DFT results

Within r²SCAN+D4, chalcopyrite ZnGeAs₂ is found to have a magnetic moment of 0.00 μ_B/atom.